DFT results

Compound, Symmetry, System, Method, Result
elemental rhodium (Rh), Fm3̄m, "(111) cleavage with Te replacing Rh atoms at the fracture plane, Te coverage 4.0 atoms nm⁻² or 1 per 4 primitive 1×1 cells, no net cell charge, cleavage through a 2.19 Å interlayer gap, Te on the relaxed free surface after separation", r²SCAN, q_Bader(Te) 0.22 e; shortest Te-Rh interatomic distance 2.587 Å; z(Te) − z(topmost host atom) 0.85 Å
cadmium(II) telluride (CdTe), -, "sodium–indium defect pair (NaCd–InCd), charge 0, atom: Te with 1 In at 2.78 Å, 2 Cd at 2.85 Å and 1 Na at 2.98 Å, 2.8 Å from the defect", r²SCAN, QTAIM atomic charge of Te in the ground state -0.70 e; change in Te Bader charge relative to the perfect crystal -0.09 e